Calculated properties

When CrNb2O6 in C2/m is calculated with r2SCAN + spin-orbit coupling, the orbital moments (spins along [1 0 0.87], Cr) is -0.033 μB and the orbital moments (spins along [1 0 0.87], Nb) is -0.004 μB. We ran r2SCAN on double perovskite Nd2MgIrO6 and found that its quadrupole coupling size (Ir) is 575 MHz and its highest NQR line (Ir) is 289 MHz. When V on Ga's site in Ga2Si2O7 in P21/c is calculated with r2SCAN with HSE06 band edges, the transition level below conduction band (0/-1) is 0.58 eV. We ran r2SCAN on Co3CrS4 in Cm and found that its mean Bader charge (Co) is 0.73 e, its mean Bader charge (Cr) is 1.09 e and its mean Bader charge (S) is -0.82 e. When Pb2IrF8 in C2/m is calculated with r2SCAN, the sizes of spin moments (with spin-orbit coupling, Ir) is 0.03 μB and the net spin moment (with spin-orbit coupling) is 0.07 μB per formula unit. We ran r2SCAN on V2PdPt5 in Pbam and found that its field gradient's asymmetry (V) is 0.47. We ran r2SCAN+U shifted to the HSE06 gap on NaNi(SO4)2 in P-3 and found that its refractive index at 589 nm is 0.87. When the calcium self-interstitial in Ca3WO6 in R-3 (in the growth that favours it most) is calculated with r2SCAN with HSE06 band edges (remark: further charges may be stable), the formation energy with Fermi level at valence band top (charge 0) is 3.73 eV. We ran r2SCAN on CoMo2S4 in C2/c and found that its mean field temperature is 232 K, its magnon bandwidth is 52 meV, its fastest magnon speed is 16 km/s and its slowest magnon speed is 1.5 km/s. When ullmannite-type IrSbS is calculated with r2SCAN, the field gradient Vzz (Ir) is -3.56 ×10²¹ V/m², the field gradient's asymmetry (Ir) is 0.00, the quadrupole coupling size (Ir) is 70.3 MHz and the highest NQR line (Ir) is 35.2 MHz. When Ni3CrSe2S2 in Cmm2 is calculated with r2SCAN + spin-orbit coupling, the orbital moments (spins along c, Se) is 0.002 μB and the orbital moments (spins along b, Se) is 0.002 μB. We ran r2SCAN on LaZr2Zn in P4mm and found that its electrons outside the atoms per formula unit is 0.18. When Mn3Pd12As in P4/mmm is calculated with r2SCAN + spin-orbit coupling, the magnetic anisotropy constant is -0.38 MJ/m³ and the magnetic anisotropy energy is -0.19 meV per magnetic atom. When CoNiPt in Imm2 is calculated with r2SCAN, the field gradient's asymmetry (Ni) is 0.29. When holes in Cu2InGaSe4 in I-42m is calculated with HSE06 + spin-orbit coupling, the Seebeck coefficient at 600 K (doping 1e+18 per cm³) is 611 μV/K, the Seebeck coefficient at 600 K (doping 1e+19 per cm³) is 414 μV/K, the Seebeck coefficient at 600 K (doping 1e+20 per cm³) is 231 μV/K and the Seebeck coefficient at 600 K (doping 1e+21 per cm³) is 103 μV/K. When P63/mmc TiSe(10-10) deposited on P43212 SiO2(001) is calculated with r2SCAN+rVV10 (remark: this method failed a lab check: work of separation), the work of separation is 1.23 J/m².